Simulation summary

CsEuFeO3 (space group Cmcm) | r2SCAN+U | Fe 3d orbital occupancy per atom: 5.9 | band center ε_3d − E_F of occupied Fe states: -6.44 eV | O 2p orbital occupancy per atom: 5.0 | band center ε_2p − E_F of occupied O states: -4.22 eV
BaSr (space group Cmmm) | r2SCAN | single-crystal elastic constant C44: 3.7 GPa | single-crystal elastic constant C55: 9.8 GPa | single-crystal elastic constant C66: 11.3 GPa
Cs4CuAuP2 (space group C2/m) | r2SCAN+rVV10 | cesium electric field gradient (V_zz): -7.72 ×10²¹ V/m² | EFG asymmetry parameter η at the Cs site: 0.30 | abs(C_Q) for Cs: 0.640 MHz | highest Cs NQR frequency: 0.136 MHz | copper electric field gradient (V_zz): -10.4 ×10²¹ V/m² | EFG asymmetry parameter η at the Cu site: 0.14
K2LiCu2Cl6 (space group C2/m) | r2SCAN+U+rVV10 | calculated energy gap E_g in the insulating spin channel: 4.46 eV
Ba2PtCuZn6 (space group R-3m) | r2SCAN | shear modulus μ: 17.2 GPa | Young modulus: 47.1 GPa | Poisson's ratio: 0.37 | density: 7.05 g cm⁻³ | bulk modulus (K): 61.9 GPa | universal anisotropic index: 8.4
Mg3MoPd12 (space group P4/mmm) | r2SCAN | Mo 4d contribution to N(E_F) in states per eV per Mo atom: 1.12 | Pd 4d contribution to N(E_F) in states per eV per Pd atom: 0.71
CaNi4SbP2 (space group P4/mmm) | r2SCAN | phosphorus electric field gradient (V_zz): 6.66 ×10²¹ V/m² | EFG asymmetry parameter η at the P site: 0.00
Y2Ni2Pt5Al (space group P4/mbm) | r2SCAN | atomic volume: 16 A^3/atom
LiAg(NO3)2 (space group C2/c) | r2SCAN | average electron effective mass: 1.90 mₑ
CaBiVO5 (space group Pbca) | r2SCAN | average electron effective mass: 7.50 mₑ
RbPSeS2 (space group Immm) | r2SCAN+rVV10 shifted to the HSE06 gap | long-wavelength index of refraction: 2.19 | electronic contribution to the dielectric constant: 4.78 | refractive index at 589 nm: 2.35 | birefringence Δn at long wavelengths: 0.179 | refractive-index anisotropy at 589 nm: 0.208 | lowest photon energy with direct absorption coefficient α_dir ≥ 1 μm⁻¹: 2.51 eV
AgCrPuO6 (space group P-31c) | r2SCAN | calculated energy gap E_g in the insulating spin channel: 1.70 eV